Calculated properties

## TiMnRhPb (F-43m, No. 216)
HSEsol results
remark: doubtful
calculated VBM–CBM gap: 0.4 eV

## BaCdF4 (Cmc21, No. 36)
HSE06 hybrid DFT results
calculated VBM–CBM gap: 5.9 eV

## Ta2O5 (Cmmm, No. 65), +3.6% shear strain between [100] and [010]
DFT (PBEsol) results
calculated VBM–CBM gap: 2.2 eV
measured: unstrained Ta2O5 (phase not stated): band gap 4.0 eV

## TiNbCSi (Pmm2, No. 25)
DFT (PBEsol) results
calculated VBM–CBM gap: 0.0 eV

## Nb (R-3m, No. 166)
vdW-DF3-opt1 results
calculated VBM–CBM gap: 0.0 eV
measured: Nb (Im-3m): band gap 0 eV (a metal, no gap)

## YGaCO (R-3m)
r2SCAN meta-GGA results
calculated VBM–CBM gap: 1.1 eV

## CdTiO3 (R3c, No. 161), on the lattice of MgTiO3
evGW0@r2SCAN results
calculated VBM–CBM gap: 4.4 eV
measured: unstrained CdTiO3 (phase not stated): band gap 2.8 eV

## Sc2YGaN4 (C2/m, No. 12), on the lattice of Sc2InGaN4
HISS results
calculated VBM–CBM gap: 2.1 eV

## CsHO (Cmc21), +1.5% biaxial strain in the (001) plane
HSE06 hybrid DFT results
calculated VBM–CBM gap: 5.2 eV

## CaTiV2O8 (I-4m2, No. 119)
LDA+U results
calculated VBM–CBM gap: 2.0 eV

## TaRuPtCu (Pmmm, No. 47)
HSE06 hybrid DFT results
calculated VBM–CBM gap: 0.0 eV

## Ge3Si (P-3m1)
PBEsol+SOC results
remark: doubtful: the gap is so narrow that the bands may be crossed or inverted
calculated VBM–CBM gap: 0.0 eV